Within r2SCAN+U shifted to the HSE06 gap, Sr$_{2}$CoInO$_{5}$ (Cmc2$_{1}$) is found to have a refractive index at 589 nm (along a) of 2.09, a refractive index at 589 nm (along b) of 2.10 and a refractive index at 589 nm (along c) of 2.09.

Within r2SCAN+U, Ac$_{2}$MgCoO$_{6}$ (Fm-3m) is found to have an electron density of states mass of 19 m_e, an effective density of conduction states at 300 K of 2.1e+21 per cm³, a distance to the next conduction band of its spin of 0.01 eV, a hole mass of 3.8 m_e, a hole density of states mass of 7.1 m_e and an effective density of valence states at 300 K of 4.8e+20 per cm³.

Within DFT-r2SCAN, LiZr(CO3)(PO4) (P21) is found to have a nearest neighbours (C–O) of 1.22 Å, a nearest neighbours (P–O) of 1.52 Å, a nearest neighbours (Li–O) of 1.91 Å and a nearest neighbours (Zr–O) of 2.04 Å.

Cu$_{2}$Co(AsO$_{4}$)$_{2}$ (P-1) was studied in r2SCAN+U, where its gap slope with pressure equals -39.4 meV/GPa, its computed gap slope with log volume equals 2.04 eV, its computed least direct gap slope with log volume equals 1.68 eV, its log moment slope with log volume equals 0.07 and its hydrostatic bulk modulus equals 51.9 GPa.